First-principles data

Q: What does AM05 give for a neutral sulfur vacancy (V_S) (site 4 of 4) in PbSn2ZnS4 (space group Cm, no. 8) (relative to the pure elements, supercell of 32 atoms) (remark: doubtful: it includes the strain energy of another functional's geometry)?
A: The E_form is 2.1 eV.

Q: What does HSE06 give for lead on the silicon site (Pb_Si) in chalcopyrite ZnSiP2 (space group I-42d, no. 122) (doped with 25% lead)?
A: The computed widest band gap in the vicinity of the Fermi level is 1.506 eV and the computed gap between the highest occupied and lowest unoccupied levels is 1.506 eV.
Experiment gives undoped ZnSiP2 (I-42d) a band gap of 2.14 eV (124 K, pseudodirect or indirect, weak, E perpendicular to c, possibly defect-related, absorption).

Task: estimate the r2SCAN+rVV10 result for cobalt on the selenium site (Co_Se) (site 2 of 3) in ZrSe3 (space group P21/m, no. 11) (1 out of 24) (remark: doubtful).
Answer: substitution energy 1.2 eV

Q: What does vdW-DF-cx give for a neutral calcium vacancy (V_Ca) (site 2 of 2) in Ca2RuAgO6 (space group R3, no. 146) (40-atom supercell)?
A: The total spin moment ms of the cell is 2 μB and the largest on-site spin moment is 0.431 μB.

Task: estimate the vdW-DF result for a neutral gallium antisite on the scandium site (Ga_Sc) (site 1 of 2) in Sc3Ga3Al2N8 (space group P-4, no. 81) (32-atom supercell).
Answer: computed widest band gap in the vicinity of the Fermi level 2.997 eV and computed gap between the highest occupied and lowest unoccupied levels 2.997 eV

Task: estimate the r2SCAN+rVV10 result for a neutral sulfur vacancy (V_S) (site 4 of 8) in Sn3Pt2S8Se2 (space group P3m1, no. 156) (relative to the pure elements, supercell of 60 atoms) (remark: doubtful: it includes the strain energy of another functional's geometry).
Answer: E_form 2.5 eV

Q: What does r2SCAN+D3(BJ) give for SrCaSCl2 (space group P2/m, no. 10)?
A: The effective mass of electrons is 0.71 m_0.

Q: What does r²SCAN give for a neutral sulfur vacancy (V_S) (next to 2 Nb and 1 Ni) in NiNb2S6 (space group C2/m, no. 12) (relative to the pure elements, supercell of 27 atoms) (remark: doubtful: it includes the strain energy of another functional's geometry)?
A: The E_form is 2.3 eV.

Q: What does HSE06 give for Cd5ZnS4TeSe (space group Pm, no. 6)?
A: The formation energy referenced to the Pmm2 phases of Cd5ZnS4Se2 and Cd5ZnS4Te2 is 0.843 meV per atom.

Task: estimate the HSE06 result for platinum on the aluminum site (Pt_Al) (next to 6 Al and 8 Ru) in Ru2Al3 (space group I4/mmm, no. 139) (doped with 3.7% platinum).
Answer: electronic DOS in a window of about ±0.4 eV centered on the Fermi energy 0.181 states/eV per atom

Task: estimate the GGA-PBEsol result for a (010)-oriented surface of Pt4CuSn (space group C2/m, no. 12) (9.4 Å thin film).
Answer: computed E_gap 0.0 eV

Task: estimate the GGA-PBEsol result for a (010)-oriented surface of Ba3Ge4 (space group Immm, no. 71) (5.0 Å thin film).
Answer: γ_surf 0.8 J/m²